Computed values

Calculations on a (11$\bar{2}$0)-oriented film of Pd$_3$Mg$_2$Sb (thickness: approx. 9 Å, indexing: ordered cell) with PBEsol yield a density of states within about 0.2 eV of the Fermi level of 0.347 states/eV per atom.

With LDA, we obtain for the (10$\bar{1}$0) face of GaCu$_2$Ni$_3$ (P$\bar{3}$m1, no. 164) (t$_{film}$ = 10.3 Å) a density of states within about 0.2 eV of the Fermi level of 0.520 states/eV per atom.

Calculations on the (11$\bar{2}$0) face of InV$_4$C$_2$As (P$\bar{6}$m2, no. 187) (t$_{film}$ = 7.6 Å) with HSE06 yield a density of states within about 0.2 eV of the Fermi level of 0.444 states/eV per atom.

Calculations on the (110) face of RhMg$_2$ (Cmcm, no. 63) (t$_{film}$ = 12.4 Å) with vdW-DF3-opt1 yield a density of states within about 0.2 eV of the Fermi level of 0.405 states/eV per atom.

With PBEsol, we obtain for the (110) face of ZnCoMn$_2$ (P4mm, no. 99) (t$_{film}$ = 6.0 Å) a density of states within about 0.2 eV of the Fermi level of 0.995 states/eV per atom, a spin polarisation near the Fermi level of 37.73 % and a largest spin moment on one atom of 3.466 μB.

Calculations on the (100) face of GaCu$_2$BaS$_4$ (I$\bar{4}$2m, no. 121) (t$_{film}$ = 12.7 Å) with PBEsol yield a density of states within about 0.2 eV of the Fermi level of 0.749 states/eV per atom.

With PBEsol, we obtain for Au$_2$Nb (P6/mmm, no. 191) a density of states within about 0.2 eV of the Fermi level of 0.313 states/eV per atom and a mean Fermi velocity of 6.238 10⁵ m/s.

Calculations on a (101)-oriented film of ZnPtTi$_4$ (approximately 9 Å thick, with Hf on the outermost Ti sites) with HSE03 yield a density of states within about 0.2 eV of the Fermi level of 0.732 states/eV per atom.